With r2SCAN+rVV10, we obtain for the CO + bare wurtzite ZnO(10-10) system (molecular adsorption, coverage 0.75 nm⁻²) a shortest bond from adsorbate C to surface Zn of 2.10 Å and a largest change in C-O bond length on adsorption of -0.002 Å.